Simulation summary

According to r²SCAN, Si on Ga's site with added H near the interface of Al2SiO5 on GaN(0001) (3.5 Å from the Al2SiO5/Ga-face GaN(0001) interface (interface 1), on the GaN side) (remark: one site in one model; the passivant doesn't stay bonded at the defect; not checked against measurements) has a H binding energy (positive if bound) relative to interstitial H 5.1 Å into GaN, Fermi level at the GaN VBM of -0.17 eV and an E_bind(H) w.r.t. H_i 5.1 Å into GaN, positive if bound, EF = E_midgap of GaN of -0.17 eV.